Simulation summary

[r²SCAN+rVV10] KHI2 (space group I4/mcm): E_form = -0.85 eV/atom
[r²SCAN+U] MgMn2Cl6 (space group P42/mnm): E_form = -1.79 eV/atom
[PBEsol] YCuSi (space group P63/mmc): E_form = -0.73 eV/atom
[r²SCAN] Sr2MgWO6 (space group I4/m): E_form = -3.02 eV/atom